Calculated properties

* Pca2_1 HfO₂ (010) slab in vacuum (4 cation layers), polar c axis, coverage of 2 H₂O per 26 Å² on each face: r2SCAN+rVV10 (remark: not checked against measurements) cation layer 1 effective coordination number (layers numbered from the surface, mean of top and bottom) 6.8, cation layer 2 effective coordination number (layers numbered from the surface, mean of top and bottom) 6.9
* Br in place of one Si atom 1.4 Å below the Si-terminated MnP-type RhSi(011) surface, axes b < a < c: r2SCAN+rVV10 on rescaled rev-vdW-DF2 geometries (remark: the same calculation in rev-vdW-DF2 missed its lab check on pure metals; metastable, as the impurity lies over 1 eV lower away from the site) reaction energy for substituting Br for Si, consuming HBr(g) and yielding ½ H₂(g) and Si(s) 3.23 eV
* surface dissociation step C₂H₂* + * → CHC* + H* on Al/Co-terminated CoAl(110): RPBE//rev-vdW-DF2 E_a from the adsorbed reactant 1.18 eV, apparent activation energy relative to the gas-phase reactant -1.14 eV
* OH-terminated amorphous TiO₂ (4.1 OH nm⁻²), tricarbonyl(trimethylenemethane)ruthenium adsorbed, 1.46 nm² supercell, gas pressure 10 Pa: transition-state theory on optB88-vdW//r2SCAN+rVV10 (remark: not checked against measurements; one patch of a glass that a learned potential made) log₁₀ of the equilibrium fractional surface coverage of the undissociated molecule at 250 °C, reactions excluded -4.6
* dissociation of Mo(OH)Cl₄* into MoCl₄* and OH* on Mo/N-terminated β-Mo₂N(001): rev-vdW-DF2 (remark: this method missed its lab check) E_a from the adsorbed reactant 0.87 eV
* Pd₅HgSe (space group P4/mmm), crystal structure from r2SCAN: r²SCAN ρ₀λ product along a (constant mean free path approximation) 26.3 ×10⁻¹⁶ Ω m², product of bulk resistivity and electron mean free path for current along c, with constant mean free path 27.1 ×10⁻¹⁶ Ω m², product of bulk resistivity and electron mean free path ρ_0λ (constant λ, conductivity averaged over directions) 26.5 ×10⁻¹⁶ Ω m²
* Al₃Sc (space group Pm3̄m), anti-site disordering, S_LRO = 0.90, versus 1 for the ordered crystal and 0 for random site occupancy: r2SCAN on PBEsol geometries approximate percentage of the projected density of states at E_F on Sc atoms 72 %, approximate percentage of the projected density of states at E_F on Al atoms 28 %
* the aqueous cleavage of the Si-C bond of Si(CH2SiH3)(OH)2-CH2SiH3 (a cluster model of SiC or SiCO) by F⁻, 3 further explicit waters, etchant at 1 mol/L, associative path: r2SCAN-D4/SMD//B3LYP-D4 (remark: this method missed its lab check) Gibbs free energy of the reactant complex relative to the separated reactants at 25 °C 10.7 kJ/mol, Gibbs free energy of the first transition state (Si-F bond formation) relative to the separated reactants at 25 °C 51.2 kJ/mol, relative Gibbs energy of the intermediate adduct (25 °C, separated reactants taken as zero) 48.5 kJ/mol, ΔG(isolated reactants → transition state 2) for Si–C cleavage accompanied by H transfer at 25 °C 134.3 kJ/mol, ΔG of the product complex vs. separated reactants (25 °C) -62.3 kJ/mol
* low-density non-crystalline InGaZnO₄ (mass density 4.75 g/cm³), In atom (with a share of the trapped electrons; neighbours O at 2.14, 2.19, 2.19 and 2.36 Å; nearest metal Ga at 2.74 Å; 3.66 Å from the defect) at interstitial H (charge -1; as a hydroxyl; nearest metals In at 2.7 Å, In at 2.8 Å, In at 2.8 Å, Ga at 2.8 Å and Ga at 2.9 Å): r2SCAN ΔSCF (remark: not checked against measurements; a learned potential made the glass; it may ionize in a larger cell; metals trap two of the electrons, and in HSE06 such forms are almost never as stable as charge +1; includes a lasting rearrangement of the glass; without the cell's charged background, about 0.2 eV higher per unit of positive charge) E_B(In 3d) − ⟨E_B(In 3d, defect-free film)⟩ -0.49 eV
* the gas-phase dissociative ionization e⁻ + CrOCl3 → CrCl3⁺ + O + 2 e⁻: ωB97M-V//ωB97X-D3(BJ) (remark: not checked against measurements; unsure, as CCSD(T) disagrees) 0 K thermochemical threshold energy 13.99 eV
* amorphous indium gallium zinc oxide with an atomic ratio of In:Ga:Zn = 5:1:6, O atom (bonded to 1 In and 3 Zn; 3.76 Å from the defect) at interstitial H (charge -1; as a hydroxyl; nearest metals Zn at 2.3 Å, In at 2.6 Å, In at 2.8 Å, Zn at 2.9 Å and In at 2.9 Å): LAK on r2SCAN geometries (remark: such values missed their lab check; a learned potential made the glass; it may ionize in a larger cell; metals trap two of the electrons, and in HSE06 such forms are almost never as stable as charge +1) nuclear quadrupole coupling constant C_Q of ¹⁷O 1.64 MHz
* amorphous indium gallium zinc oxide with an atomic ratio of In:Ga:Zn = 1:1:2, O atom (of those within 4 Å) whose 1s level changes most at an O vacancy holding one H (charge -1; with two electrons trapped on metals): r²SCAN (remark: such values missed their lab check; a learned potential made the glass; most sites may ionize in a larger cell; most sites include a lasting rearrangement of the glass; most sites are probably less stable than at charge +1) mean magnitude of the ¹⁷O quadrupolar coupling constant C_Q over 13 sites 3.65 MHz, smallest absolute ¹⁷O quadrupole coupling constant C_Q among 13 sites 1.94 MHz, max abs(C_Q) of ¹⁷O over 13 sites 5.41 MHz, variability (1 SD) in the magnitude of the ¹⁷O QCC (C_Q) across 13 sites 1.18 MHz
* polar orthorhombic (Pca21) Hf0.5Zr0.5O2 with In on 12.5% of the cation sites and Ta on 12.5% of the cation sites, stress-free, one quasi-random Hf12Zr12In4Ta4O64 cell, uniform polarization reversal with oxygen crossing the cation planes, through Pbcm: GGA-PBEsol (remark: not checked against measurements) ΔE_sw (switching barrier) 140.8 meV per formula unit, energy offset of the reversed-polarization state from the starting state, without dopant migration 1.6 meV per formula unit, spontaneous polarisation along c, taken as half the switched charge 68.0 μC/cm2
* Ca and Ti co-doped wurtzite GaN (12.5% and 12.5% of cation sites, respectively), fully relaxed, single Ga₃₆Ca₆Ti₆N₄₈ SQS: r2SCAN+rVV10 (remark: not checked against measurements) static dielectric tensor component ε_11 = ε_22 at constant strain (3 ∥ c) 11.22, static dielectric constant along c at fixed strain 12.84
* formation of the H⁺ fragment ion from gaseous GaHCl⁺ by neutral loss of GaCl: ωB97M-V//ωB97X-D3(BJ) (remark: not checked against measurements) E_diss at 0 K 6.86 eV
* initially bare Al(111), after adsorbing 7.3 F per nm², removal of one surface atom as AlF(g), 0.83 nm² cell: rev-vdW-DF2//r2SCAN+rVV10 (remark: not checked against measurements; a rebuilt layer, which a real surface needn't reach; an upper bound) removal energy of the most easily removed site found, with surface species providing any ligands 2.17 eV
* reaction Ir(acac)3(g) + AlH3(N(CH3)3)(g) → IrAl(s) + 6 C2H4(g) + 3 HCHO(g) + HCN(g) + 2 CO(g) + H2O(g), acac: acetylacetonate: optB88-vdW//rev-vdW-DF2 (remark: this method missed its lab check, putting depositions too far uphill) ΔE_el for the reaction 8.08 eV, reaction free energy at 200 °C with each gas at 1 bar -1.23 eV, reaction free energy at 300 °C with each gas at 1 bar -2.99 eV, reaction free energy at 400 °C with each gas at 1 bar -4.74 eV
* amorphous Si3N4 with 4.3 NH2 and 4.3 NH per nm², reaction [C7H5O2]* + Ru(tmm)(CO)3 → [C7H5O2]Ru(tmm)(CO)2* + CO (Ru(tmm)(CO)3 = tricarbonyl(trimethylenemethane)ruthenium) at a full inhibitor layer of benzoic acid (bound by PhCOOH + NH2* → C7H5O2* + NH3; 4.3 per nm²), less one molecule per cell,, 1.16 nm² cell, gas at 10 Pa: transition-state theory on optB88-vdW//r2SCAN+rVV10 (remark: not checked against measurements; its edge-sharing tetrahedra may be unusually reactive; one patch of a glass that a learned potential made; the slab has a lower form; with estimated vibrations) log10 of the net rate per site in s⁻¹ at 150 °C, ignoring competing reactions -13.6, log10 of the net rate per site in s⁻¹ at 250 °C, ignoring competing reactions -11.1, log10 of the net rate per site in s⁻¹ at 350 °C, ignoring competing reactions -9.3
* clean Cu(111), surface Cu atom (bonded to 9 Cu, and to 2 C of the adsorbate; level with the adsorbate-free surface's top heavy atom) beside intact adsorbed hexafluorobutadiene, adsorbate coverage of 1.14 per nm²: PBEsol ΔSCF on r2SCAN+rVV10 geometries (remark: its lab check passed, but had no case like this) Cu 2p3/2 BE (vs. E_F, one-point calibration to experiment) 932.70 eV, ΔE_B(Cu 2p3/2) relative to the substrate line -0.12 eV
* methylated amorphous SiO2 (a model of SiOCH), with 2.8 Si-CH3 and 1.4 OH per nm², reaction C-H* + RuO4 → C-(RuO4·H)* at a full inhibitor layer of butyltrihydroxysilane (bound by Si(nBu)(OH)3 → SiC4H11O3* + H*; 2.8 per nm²), 1.45 nm² cell: r2SCAN+rVV10 (remark: an unconfirmed saddle; one patch of a glass that a learned potential made; the slab may have a lower form) transition-state Bader charge of the reacting C atom -0.80 e, transition-state Bader charge of the reacting H atom 0.46 e
* [CrO₂(OH)₂](aq) + H⁺(aq) + Cl⁻(aq) = [CrO₂Cl(OH)](aq) + H₂O: DLPNO-CCSD(T)/CBS//B3LYP-D4 plus ωB97M-V/SMD solvation with no outer waters and a literature proton hydration energy (remark: not checked against measurements, and ωB97M-V/SMD's mean absolute error on binding constants is 8.1 log units; a large T1 diagnostic) common logarithm of the reaction equilibrium constant at 25 °C 6.8
* reaction Ir(C2H4)2(Cp)* → Ir(C2H4)2* + (Cp)* on Ir(111): r2SCAN+rVV10//rev-vdW-DF2 (remark: this method puts whole depositions too far uphill) reaction energy for separately adsorbed reactants and products -3.06 eV
* sphalerite-type GaN with Sb occupying 8.33% of the cation sublattice, fully relaxed, single Ga₄₄Sb₄N₄₈ SQS: r2SCAN+rVV10 (remark: not checked against measurements) a-axis length 4.543 Å
* bare Mo(110) vs. amorphous Si₃N₄ (4.3 nm⁻² NH₂, 4.3 nm⁻² NH), initial uptake of bis(tert-butylimido)bis(dimethylamido)molybdenum with no inhibitor, precursor partial pressure 10 Pa: transition-state theory on r2SCAN+rVV10 (no better than guessing on published processes) (remark: this method missed its lab check on sticking probabilities; first steps on ideal surfaces, not a film's selectivity; one patch of a glass that a learned potential made; the slab has a lower form; this approach missed its lab check on selectivity; uptake on Mo(110) may be too high) log10 of the ratio of the uptake rate on Mo(110) to that on Si₃N₄ at 150 °C 4.6, log10 of the ratio of the uptake rate on Mo(110) to that on Si₃N₄ at 250 °C 5.5, log10 of the ratio of the uptake rate on Mo(110) to that on Si₃N₄ at 350 °C 6.0